Simulation summary

derived from G0W0 from r²SCAN (with r²SCAN's spin-orbit coupling added) gives 1T-zirconium diselenide a calculated absolute deviation of the G0W0 bandgap with spin-orbit coupling from 0.8 eV of 0.44 eV.